Se replacing As (Se_{As}) (site 4 of 4) in Ga3In3As4Sb2 (space group Pm) (1 in 8) was studied in hybrid DFT (HSE06) (remark: doubtful), where its substitution energy equals 0.2 eV.